Calculated properties

| Crystal | System | Method | Result |
|---|---|---|---|
| NH3 adsorbed on Ru(10-11) | 0.93 nm² cell | rev-vdW-DF2 | Φ(θ = 1.1 nm⁻²) 4.20 eV; average Bader charge per adsorbate at a coverage of 1.1 nm⁻² 0.14 e; Φ(θ = 2.2 nm⁻²) 3.43 eV; average Bader charge per adsorbate at a coverage of 2.2 nm⁻² 0.11 e; Φ(θ = 3.2 nm⁻²) 2.91 eV; average Bader charge per adsorbate at a coverage of 3.2 nm⁻² 0.08 e |
| an adlayer of NH2 on Al/Rh-terminated RhAl(110) | 1.01 nm² cell | rev-vdW-DF2 | Φ(θ = 1.0 nm⁻²) 4.63 eV; average Bader charge per adsorbate at a coverage of 1.0 nm⁻² -0.63 e; Φ(θ = 4.0 nm⁻²) 3.85 eV; average Bader charge per adsorbate at a coverage of 4.0 nm⁻² -0.66 e; Φ(θ = 5.9 nm⁻²) 3.31 eV; average Bader charge per adsorbate at a coverage of 5.9 nm⁻² -0.66 e |